[DFT (PBEsol)] Fe2PtNi9 (space group Cmmm, #65), +0.8% axial strain in the [100] direction: DOS within ~0.4 eV of EF = 1.097 states/eV per atom, spin polarization around the Fermi energy = -50.37 %, highest spin moment of any atom = 2.820 μB, elastic strain energy = 0.477 meV atom⁻¹, stress along the uniaxial loading direction (positive for tension) = 2.039 GPa
[DFT (PBE)] CrFeNi2P2 (space group P-62m, #189), ε_biax = -1.5% in the (0001) plane: DOS within ~0.4 eV of EF = 0.796 states/eV per atom, spin polarization around the Fermi energy = -28.89 %, highest spin moment of any atom = 1.627 μB, elastic strain energy = 3.850 meV atom⁻¹, mean in-plane normal stress in the tension-positive convention = -2.732 GPa
[DFT (LDA)] Sb4Ga2PNAs4 (space group C222, #21): DOS within ~0.4 eV of EF = 0.445 states/eV per atom
[DFT (PBEsol)] RuNiCu4Al6 (space group P2/m, #10): DOS within ~0.4 eV of EF = 0.318 states/eV per atom
[DFT (r2SCAN)] Li8NbO6 (space group R-3, #148) (remark: doubtful): DOS within ~0.4 eV of EF = 0.303 states/eV per atom
[DFT (PBEsol)] RuCo2NiSi8 (space group P2/m, #10), ε_biax = -0.5% in the (001) plane: DOS within ~0.4 eV of EF = 0.338 states/eV per atom, elastic strain energy = 0.564 meV atom⁻¹, mean in-plane normal stress in the tension-positive convention = -1.335 GPa
[DFT (LDA)] Sn2Se3Te (space group P-3m1): DOS within ~0.4 eV of EF = 0.312 states/eV per atom
[DFT (PBEsol)] Hf5NbC6 (space group C2/m, #12), (001)-plane biaxial strain: +2%, cell clamped out of plane: DOS within ~0.4 eV of EF = 0.194 states/eV per atom
[DFT (r2SCAN)] Si8CGe7 (space group Amm2, #38), -1% axial strain in the [100] direction: DOS within ~0.4 eV of EF = 0.045 states/eV per atom, elastic strain energy = 1.061 meV atom⁻¹, stress along the uniaxial loading direction (positive for tension) = -1.677 GPa
[SCAN] BaSr2Nb3O9 (space group P4/mmm), +0.8% biaxial strain in the (110) plane (remark: doubtful): DOS within ~0.4 eV of EF = 0.245 states/eV per atom
[DFT (PBEsol)] Mn2GaAlSn2 (space group P4mm, #99), NM calculation: DOS within ~0.4 eV of EF = 1.121 states/eV per atom
[DFT (PBE)] Ti2GeSi3 (space group C222, #21), +2.4% axial strain along [001] at fixed cross-section: DOS within ~0.4 eV of EF = 0.379 states/eV per atom, elastic strain energy = 6.401 meV atom⁻¹, stress along the uniaxial loading direction (positive for tension) = 6.142 GPa
[DFT (PBEsol)] Hf5TaN6 (space group P2/m, #10): DOS within ~0.4 eV of EF = 0.303 states/eV per atom
[rVV10] Al2B4N5P (space group Cm, #8): DOS within ~0.4 eV of EF = 0.093 states/eV per atom
[PBE+D4] Sb4Ga4P5As3 (space group Cm, #8): DOS within ~0.4 eV of EF = 0.184 states/eV per atom
[DFT (LDA)] TaSi5C6 (space group P3m1), -0.8% biaxial strain in the (11-20) plane: DOS within ~0.4 eV of EF = 0.186 states/eV per atom
[WC] Ti7SiC8 (space group P3m1, #156): DOS within ~0.4 eV of EF = 0.503 states/eV per atom
[DFT (r2SCAN)] Ge3As4 (space group P63/m, #176): DOS within ~0.4 eV of EF = 0.233 states/eV per atom
[PBE+D3(BJ)] NbW3S8 (space group Pmm2, #25), +2.4% axial strain along [001] at fixed cross-section: DOS within ~0.4 eV of EF = 0.225 states/eV per atom, elastic strain energy = 6.949 meV atom⁻¹, stress along the uniaxial loading direction (positive for tension) = 5.283 GPa
[DFT (PBE)] WMoN2 (space group Pnnm, #58) (remark: doubtful: the cells may differ in a second way, such as a distortion that only some of them made, so their differences needn't come from the stated change): DOS within ~0.4 eV of EF = 0.453 states/eV per atom, relative energy E_rel (reference: Cm ordering) = 10.54 meV atom⁻¹
[DFT (LDA)] Co5Pd3Si2Ge2 (space group Pmm2, #25), at 4.5 GPa: DOS within ~0.4 eV of EF = 0.803 states/eV per atom, spin polarization around the Fermi energy = -11.66 %, highest spin moment of any atom = 0.395 μB
[DFT (PBEsol)] HfWZrC3 (space group P-3m1), at 15 GPa: DOS within ~0.4 eV of EF = 0.251 states/eV per atom
[DFT (PBE)] MnFe2Ni9 (space group P-3m1), +1.5% biaxial strain in the (0001) plane: DOS within ~0.4 eV of EF = 0.842 states/eV per atom, spin polarization around the Fermi energy = -43.42 %, highest spin moment of any atom = 3.362 μB, elastic strain energy = 6.036 meV atom⁻¹, mean in-plane normal stress in the tension-positive convention = 5.500 GPa
[DFT (r2SCAN)] PdAu (space group P4/nmm, #129) (remark: doubtful: the average over energy may be far from the value at the Fermi level itself, and can even change the other way): DOS within ~0.4 eV of EF = 0.704 states/eV per atom